| Compound | Case | Method | Remark | Chlorine 2p3/2 ionisation energy referred to the adsorbate-free surface's vacuum level after calibration against a single measured line [eV] |
|---|---|---|---|---|
| HfO2 (amorphous, 6.7 surface F per nm²) | Cl atom (in ClMoO2; bonded to Mo) of reacted MoO2Cl2 (split into ClMoO2 (on Hf and O) and Cl (on Hf)), coverage 0.84 per nm² | HSE06 ΔSCF on r²SCAN+rVV10 geometries | its lab check passed, but had no case like this; one small patch, and a learned potential made the glass; the surface is metastable, as it has a lower form; other products may be lower | 205.47 |
| pristine MgO (100) facet | Cl atom (bonded to Mg of the surface; accepting an H bond from O) of reacted HCl (split into Cl (on Mg) and H (on O)), coverage 0.71 per nm² | PBEsol ΔSCF on r²SCAN+rVV10 geometries | its lab check passed, but had no case like this; other products may be lower | 202.16 |